DFT results

When the point defect Ti(i) in Si-I (lowest-energy state along the hop path) is calculated with GGA-PBEsol (remark: the same calculation in r2SCAN missed its lab check), the isotropic principal value of the elastic dipole (positive if it expands the crystal) (charge +1, Fermi level at the valence band top) is 3.8 eV.
We ran rev-vdW-DF2 on the Si_Co defect at a site 4.0 Å under the (0001) surface of ferromagnetically ordered Co (remark: this method missed its lab check on pure metals) and found that its substitution energy (Si taken from solid Si, Co returned to ferromagnetic solid Co) is -0.94 eV.
When the point defect Pd(Si) in TiSi2 (No. 70) (chemical-potential range limited by precipitation of the pure elements or by vacancies forming spontaneously, without other compounds as competing phases) is calculated with optB86b-vdW on r²SCAN geometries (remark: not checked against measurements), the solution energy (Ti-rich, Pd from bulk Pd) is 0.26 eV and the solution energy (Si-rich, Pd from bulk Pd) is 1.08 eV.
When a cluster of 4 Sn atoms on graphene (lowest-energy structure lying parallel to the surface) is calculated with r²SCAN+rVV10, the shortest Sn-Sn distance within the cluster is 2.82 Å, the shortest distance to a surface C atom is 3.49 Å, the net Bader charge on the cluster is 0.08 e, the net Hirshfeld spin moment on the cluster is 0.0 μB and the adhesion energy against the free cluster frozen in this shape (positive if bound) is 0.72 eV.
We ran harmonic transition-state theory on rev-vdW-DF2 on Al(CH3)2BrCl* → Al(CH3)BrCl* + CH3* on Al-terminated γ-TiAl(110) (remark: this method missed its lab check on barriers; a lower path, on which other bonds change too, may exist) and found that its log10 of the forward rate constant in s⁻¹ (200 °C) is 1.1, its log10 of the forward rate constant in s⁻¹ (300 °C) is 3.2, its log10 of the forward rate constant in s⁻¹ (400 °C) is 4.6 and its log10 of the backward rate constant in s⁻¹ (300 °C, per site at unit coverages) is 0.9.
We ran GGA-PBEsol on wurtzite AlN with Sr on 4.17% of the cation sites and Ge on 4.17% of the cation sites (stress-free, one quasi-random Al44Sr2Ge2N48 cell, single domain) (remark: not checked against measurements) and found that its elastic constant C11 is 343 GPa, its elastic constant C12 is 130 GPa, its elastic constant C13 is 106 GPa, its elastic constant C33 is 330 GPa and its elastic constant C44 is 100 GPa.
We ran PBE0-D3(BJ)//ωB97X-D3(BJ) on the gas-phase dissociative electron attachment e⁻ + EtCOOH → C2H5⁻ + HOCO (parent molecule: propionic acid) (remark: not checked against measurements) and found that its thermochemical threshold energy at 0 K is 4.29 eV.
When Ba on Si's site in β-Si3N4 (P63/m) is calculated with DD-RSH-CAM (remark: a charge may not be stable), the zero phonon line (electron capture at charge -1) is 3.86 eV, the relaxation energy (electron capture at charge -1) is 1.00 eV, the mean phonon energy (electron capture at charge -1) is 100 meV, the lower bound on the Huang Rhys factor (electron capture at charge -1) is 10.0, the classical barrier to nonradiative capture (electron capture at charge -1) is 2.04 eV and the emission peak if radiative (electron capture at charge -1) is 2.86 eV.
When pentakis(dimethylamido)tantalum adsorbed on bare tungsten(110) (in-plane cell area 1.13 nm²) is calculated with rev-vdW-DF2//r²SCAN+rVV10 (remark: this method missed its lab check on desorption; the adsorbed molecule has a nearly broken bond), the molecular adsorption energy (negative if bound) is -2.05 eV.
When the reaction CH3CHCH* → CH2CHCH* + H* on Si-terminated IrSi(011) (axes b < a < c) is calculated with harmonic transition-state theory on r²SCAN+rVV10//rev-vdW-DF2 (remark: the same calculation in rev-vdW-DF2 missed its lab check on barriers), the log10 of the forward rate constant in s⁻¹ (200 °C) is 3.4, the log10 of the forward rate constant in s⁻¹ (300 °C) is 5.1, the log10 of the forward rate constant in s⁻¹ (400 °C) is 6.4 and the log10 of the backward rate constant in s⁻¹ (300 °C, per site at unit coverages) is 1.6.
We ran RPBE//rev-vdW-DF2 on Hf(NH2)Cl* → Hf(NH)Cl* + H* on Hf/N-terminated HfN(100) (remark: the program warned about an electronic state; the barrier may be too low, as DFT didn't follow the whole path) and found that its activation barrier from the adsorbed reactant is 0.84 eV.
We ran PBE0-D3(BJ)//ωB97X-D3(BJ) on the bimolecular gas-phase exchange Ga(CH3)3 + TiCl4 → Ga(CH3)2Cl + Ti(CH3)Cl3 (remark: not checked against measurements; a lower saddle may exist) and found that its transition-state enthalpy at 298 K (relative to the separated reactants, singlet path, step 1 of 2) is -1.0 kJ/mol.
We ran r²SCAN on HSE06 geometries on a nearest-neighbor C(i)–As(Si) pair in 4H-SiC (No. 186) (4H polytype, charge 0, spin 1/2, on the hexagonal site of Si, about Cs symmetry, nucleus: C with 3 Si at 1.87 to 1.90 Å and 1 As at 1.90 Å, 3.0 Å from the atom with the most spin, mean of 2 alike) (remark: in a test radical the isotropic part was over 25% off the all-electron value) and found that its isotropic ¹³C hyperfine coupling a is 27.8 MHz and its axial ¹³C hyperfine coupling b (A∥ = a + 2b) is 3.13 MHz.
When RuHfSi (No. 46) (r²SCAN geometry, c < a < b setting) is calculated with r²SCAN + Boltzmann transport with a constant mean free path (remark: this method missed its lab check; so anisotropic that a polycrystal's value can lie far from the mean), the apparent carrier density from the size of the mean Hall coefficient at 295 K is 1.02 ×10²² cm⁻³ and the Hall mobility at 295 K per nm of mean free path is 2.02 cm²/(V s).
We ran B2GP-PLYP-D3(BJ)//ωB97X-D3(BJ) on the gas-phase ion-pair formation e⁻ + MoCl(NCMe)2 → Mo(NCMe)2⁺ + Cl⁻ + e⁻ (NCMe: acetonitrile) (remark: not checked against measurements) and found that its thermochemical threshold energy at 0 K is 4.78 eV.
When a nearest-neighbor V(O)–Ge(Si) pair in low quartz (SiO2) (in the q = +2 charge state) is calculated with r²SCAN (remark: such values missed their lab check; an unsure alignment), the initial-state O 1s binding-energy shift from the perfect crystal (one atom 5.1 Å from the defect's centre) is 1.80 eV, the initial-state Si 2p binding-energy shift from the perfect crystal (one atom 5.2 Å from the defect's centre, the lower in value of 2 sorts there) is 1.59 eV and the initial-state Si 2p binding-energy shift from the perfect crystal (mean over 2 atoms 5.2 Å from the defect's centre, the higher in value of 2 sorts there) is 2.16 eV.